When HfMo2N6W3 [No. 12] (under biaxial strain of -2.4% in the (001) plane) is calculated with SevenNet-0 (machine-learned potential), the E_strain is 32.41 meV/atom and the avg. in-plane stress (+ = tension) is -22.06 GPa. We ran MACE-MPA-0 (machine-learned potential) on MoO9Te2 [No. 164] and found that its shear modulus (VRH average) is 102.7 GPa, its polycrystalline Young's modulus (Hill) is 253.6 GPa, its elastic stiffness c11 is 290.2 GPa, its elastic stiffness c12 is 72.79 GPa, its elastic stiffness c13 is 117.3 GPa and its elastic stiffness c33 is 238.7 GPa. When Mo2N3Nb [No. 174] (uniaxially strained by -0.75% along [0001]) is calculated with r2SCAN meta-GGA, the mean atomic volume is 11.0 A^3/atom. When CCrS [No. 31] (under biaxial strain of +1.6% in the (001) plane) is calculated with DFT-LDA, the density of states within about 0.2 eV of the Fermi energy is 0.655 states/eV per atom, the E_strain is 4.854 meV/atom and the avg. in-plane stress (+ = tension) is 4.396 GPa. We ran PBEsol+D3 on CuH12N2O6Sn [No. 2] (under biaxial strain of -3% in the (100) plane) and found that its hole eff. mass (directional harmonic avg.) is 2.427 m_e and its maximum local spin moment is 0.583 μ_B. We ran PBEsol+U on NaCrO2 [C2/m] and found that its conduction-band effective mass is 1.01 m_e. When ordered Zn0.5Hg0.5Te [No. 115] (under biaxial strain of +1.5% in the (001) plane) is calculated with DFT (PBE) (remark: doubtful: the gap is so narrow that the bands may be crossed or inverted), the theoretical lowest direct bandgap is 0.137 eV. We ran DFT (PBEsol) on ordered Hf0.5Ti0.5O2 [No. 166] and found that its conduction-band effective mass is 0.96 m_e. When Ga5AlPSb5 [Cm] is calculated with DFT (PBE), the mean atomic volume is 28.4 A^3/atom. We ran PBE+D3 on N2SiZn [No. 156] and found that its lowest q = 0 optical phonon frequency ν_opt (minus sign if imaginary) is 156.5 cm-1. We ran r2SCAN meta-GGA on LaYLu2O6 [Pm] (-2% uniaxial strain along [100]) (remark: doubtful) and found that its hole eff. mass (directional harmonic avg.) is 1.239 m_e. We ran r2SCAN meta-GGA on spinel Ga2MnO4 and found that its theoretical electronic band gap is 1.55 eV. When ordered Hf0.25Zr0.25Ti0.5O2 [No. 8] (uniaxially strained by -3% along [010]) is calculated with r2SCAN meta-GGA, the lowest q = 0 optical phonon frequency ν_opt (minus sign if imaginary) is 99.93 cm-1, the average ε_∞ is 4.508 and the mean long-wavelength refractive index is 2.123. We ran DFT (PBEsol) on H6LiNa2 [No. 189] and found that its density of states within about 0.2 eV of the Fermi energy is 0.256 states/eV per atom. When CdNaP [No. 186] is calculated with PBE+D3(BJ), the bulk modulus B is 32 GPa. We ran PET-OMat-S (machine-learned potential) on GeNiPtSi [No. 31] (uniaxially strained by +1.5% along [010]) and found that its E_strain is 0.745 meV/atom and its uniaxial stress σ (positive in tension) is 1.116 GPa.